sodalite-type Sr4Al6WO16 (I-43m), electron carriers by HSE06+SOC -> Seebeck coefficient at 300 K (doping 1e+18 per cm³) -418 μV/K, Seebeck coefficient at 300 K (doping 1e+19 per cm³) -225 μV/K, Seebeck coefficient at 300 K (doping 1e+20 per cm³) -75 μV/K
ordered AgIn0.5Al0.5Se2 (I-4), electron carriers by HSE06+SOC -> Seebeck coefficient at 300 K (doping 1e+18 per cm³) -248 μV/K, Seebeck coefficient at 300 K (doping 1e+19 per cm³) -91 μV/K, Seebeck coefficient at 300 K (doping 1e+20 per cm³) -24 μV/K
LiMoS2 (P-1), hole transport by HSE06+SOC -> Seebeck coefficient at 300 K (doping 1e+18 per cm³) 719 μV/K, Seebeck coefficient at 300 K (doping 1e+19 per cm³) 521 μV/K, Seebeck coefficient at 300 K (doping 1e+20 per cm³) 325 μV/K, Seebeck coefficient at 300 K (doping 1e+21 per cm³) 139 μV/K
Al4SiO8 (C2/m), hole transport by HSE06+SOC (remark: The holes are so heavy that they may hop rather than move in bands, which the calculation assumes) -> Seebeck coefficient at 300 K (doping 1e+18 per cm³) 712 μV/K, Seebeck coefficient at 300 K (doping 1e+19 per cm³) 514 μV/K, Seebeck coefficient at 300 K (doping 1e+20 per cm³) 316 μV/K, Seebeck coefficient at 300 K (doping 1e+21 per cm³) 124 μV/K
CdBeSe2 (Pna21), holes by HSE06+SOC -> Seebeck coefficient at 300 K (doping 1e+18 per cm³) 458 μV/K, Seebeck coefficient at 300 K (doping 1e+19 per cm³) 271 μV/K, Seebeck coefficient at 300 K (doping 1e+20 per cm³) 128 μV/K, Seebeck coefficient at 300 K (doping 1e+21 per cm³) 37 μV/K
SrGaAlTe4 (P4/nbm), electron carriers by HSE06+SOC -> Seebeck coefficient at 300 K (doping 1e+18 per cm³) -320 μV/K, Seebeck coefficient at 300 K (doping 1e+19 per cm³) -141 μV/K, Seebeck coefficient at 300 K (doping 1e+20 per cm³) -38 μV/K
monoclinic Ba2BiTaO6, electron carriers by HSE06+SOC -> Seebeck coefficient at 300 K (doping 1e+18 per cm³) -415 μV/K, Seebeck coefficient at 300 K (doping 1e+19 per cm³) -228 μV/K, Seebeck coefficient at 300 K (doping 1e+20 per cm³) -112 μV/K, Seebeck coefficient at 300 K (doping 1e+21 per cm³) -49 μV/K
ordered ZnSnAs1.5P0.5 (C2), hole transport by HSE06+SOC -> Seebeck coefficient at 300 K (doping 1e+18 per cm³) 408 μV/K, Seebeck coefficient at 300 K (doping 1e+19 per cm³) 229 μV/K, Seebeck coefficient at 300 K (doping 1e+20 per cm³) 102 μV/K, Seebeck coefficient at 300 K (doping 1e+21 per cm³) 38 μV/K
LiHF2 (lithium hydrogen difluoride) (R-3m), electron carriers by HSE06+SOC -> Seebeck coefficient at 300 K (doping 1e+18 per cm³) -455 μV/K, Seebeck coefficient at 300 K (doping 1e+19 per cm³) -261 μV/K, Seebeck coefficient at 300 K (doping 1e+20 per cm³) -97 μV/K, Seebeck coefficient at 300 K (doping 1e+21 per cm³) -23 μV/K
double perovskite lanthanum magnesium titanate, electron carriers by HSE06+SOC -> Seebeck coefficient at 300 K (doping 1e+18 per cm³) -640 μV/K, Seebeck coefficient at 300 K (doping 1e+19 per cm³) -443 μV/K, Seebeck coefficient at 300 K (doping 1e+20 per cm³) -258 μV/K, Seebeck coefficient at 300 K (doping 1e+21 per cm³) -138 μV/K
NaLi2BP2O8 (P-1), electron carriers by HSE06+SOC -> Seebeck coefficient at 300 K (doping 1e+18 per cm³) -422 μV/K, Seebeck coefficient at 300 K (doping 1e+19 per cm³) -230 μV/K, Seebeck coefficient at 300 K (doping 1e+20 per cm³) -77 μV/K
ZnGa2Se4 (P-42m), holes by r2SCAN+SOC -> Seebeck coefficient at 300 K (doping 1e+18 per cm³) 539 μV/K, Seebeck coefficient at 300 K (doping 1e+19 per cm³) 349 μV/K, Seebeck coefficient at 300 K (doping 1e+20 per cm³) 190 μV/K, Seebeck coefficient at 300 K (doping 1e+21 per cm³) 72 μV/K
BiInSe2 (C2/m), electron carriers by r2SCAN+SOC (remark: The undoped crystal's own electrons and holes change the coefficient by 10 μV/K or more up to 10²⁰ per cm³ at 300 K, up to 10²⁰ at 600 K and up to 10²⁰ at 900 K, and the second set's often at heavier doping and lower temperature too. Those values, of which some even have their sign reversed, hang on the overlap, and on giving electrons and holes the same relaxation time. r2SCAN can close a real gap. HSE06 gives these bands no gap) -> Seebeck coefficient at 300 K (doping 1e+18 per cm³) 21 μV/K, Seebeck coefficient at 300 K (doping 1e+19 per cm³) 20 μV/K, Seebeck coefficient at 300 K (doping 1e+20 per cm³) 4 μV/K, Seebeck coefficient at 300 K (doping 1e+21 per cm³) -18 μV/K
K4ZnAs2 (R-3m), electron carriers by HSE06+SOC -> Seebeck coefficient at 300 K (doping 1e+18 per cm³) -320 μV/K, Seebeck coefficient at 300 K (doping 1e+19 per cm³) -141 μV/K, Seebeck coefficient at 300 K (doping 1e+20 per cm³) -38 μV/K
NaSbF6 (Fm-3m), electrons by HSE06+SOC -> Seebeck coefficient at 300 K (doping 1e+18 per cm³) -468 μV/K, Seebeck coefficient at 300 K (doping 1e+19 per cm³) -273 μV/K, Seebeck coefficient at 300 K (doping 1e+20 per cm³) -106 μV/K, Seebeck coefficient at 300 K (doping 1e+21 per cm³) -26 μV/K
Mg4B6O13 (I-43m), electron carriers by HSE06+SOC -> Seebeck coefficient at 300 K (doping 1e+18 per cm³) -431 μV/K, Seebeck coefficient at 300 K (doping 1e+19 per cm³) -238 μV/K, Seebeck coefficient at 300 K (doping 1e+20 per cm³) -83 μV/K, Seebeck coefficient at 300 K (doping 1e+21 per cm³) -20 μV/K
Sr2SnTe3 (Immm), hole transport by r2SCAN+SOC (remark: The undoped crystal's own electrons and holes change the coefficient by 10 μV/K or more up to 10¹⁸ per cm³ at 900 K, and the second set's often at heavier doping and lower temperature too. Those values hang on the gap, and on giving electrons and holes the same relaxation time. r2SCAN usually makes a gap too narrow. HSE06 gives these bands a gap of 1.56 eV) -> Seebeck coefficient at 300 K (doping 1e+18 per cm³) 624 μV/K, Seebeck coefficient at 300 K (doping 1e+19 per cm³) 426 μV/K, Seebeck coefficient at 300 K (doping 1e+20 per cm³) 233 μV/K, Seebeck coefficient at 300 K (doping 1e+21 per cm³) 40 μV/K
Sc2WO6 (P42/mnm), hole transport by HSE06+SOC -> Seebeck coefficient at 300 K (doping 1e+18 per cm³) 584 μV/K, Seebeck coefficient at 300 K (doping 1e+19 per cm³) 387 μV/K, Seebeck coefficient at 300 K (doping 1e+20 per cm³) 197 μV/K, Seebeck coefficient at 300 K (doping 1e+21 per cm³) 57 μV/K
Ba5ZrN4F2 (Amm2), electron carriers by HSE06+SOC -> Seebeck coefficient at 300 K (doping 1e+18 per cm³) -426 μV/K, Seebeck coefficient at 300 K (doping 1e+19 per cm³) -234 μV/K, Seebeck coefficient at 300 K (doping 1e+20 per cm³) -82 μV/K, Seebeck coefficient at 300 K (doping 1e+21 per cm³) -22 μV/K
CsNaTe (P4/nmm), electron carriers by r2SCAN+SOC -> Seebeck coefficient at 300 K (doping 1e+18 per cm³) -321 μV/K, Seebeck coefficient at 300 K (doping 1e+19 per cm³) -143 μV/K, Seebeck coefficient at 300 K (doping 1e+20 per cm³) -63 μV/K
LiPF6 (lithium hexafluorophosphate) (R-3), hole transport by HSE06+SOC (remark: The holes are so heavy that they may hop rather than move in bands, which the calculation assumes) -> Seebeck coefficient at 300 K (doping 1e+18 per cm³) 911 μV/K, Seebeck coefficient at 300 K (doping 1e+19 per cm³) 713 μV/K, Seebeck coefficient at 300 K (doping 1e+20 per cm³) 514 μV/K, Seebeck coefficient at 300 K (doping 1e+21 per cm³) 315 μV/K
(NH4)2SrFe(CN)6 (P21/c), electrons by HSE06+SOC (remark: The electrons are so heavy that they may hop rather than move in bands, which the calculation assumes) -> Seebeck coefficient at 300 K (doping 1e+18 per cm³) -699 μV/K, Seebeck coefficient at 300 K (doping 1e+19 per cm³) -501 μV/K, Seebeck coefficient at 300 K (doping 1e+20 per cm³) -304 μV/K, Seebeck coefficient at 300 K (doping 1e+21 per cm³) -111 μV/K
colquiriite-type LiCaGaF6, hole transport by HSE06+SOC (remark: The holes are so heavy that they may hop rather than move in bands, which the calculation assumes) -> Seebeck coefficient at 300 K (doping 1e+18 per cm³) 882 μV/K, Seebeck coefficient at 300 K (doping 1e+19 per cm³) 684 μV/K, Seebeck coefficient at 300 K (doping 1e+20 per cm³) 486 μV/K, Seebeck coefficient at 300 K (doping 1e+21 per cm³) 290 μV/K
BaSbO2Cl (Cmcm), electron carriers by HSE06+SOC -> Seebeck coefficient at 300 K (doping 1e+18 per cm³) -555 μV/K, Seebeck coefficient at 300 K (doping 1e+19 per cm³) -358 μV/K, Seebeck coefficient at 300 K (doping 1e+20 per cm³) -174 μV/K, Seebeck coefficient at 300 K (doping 1e+21 per cm³) -35 μV/K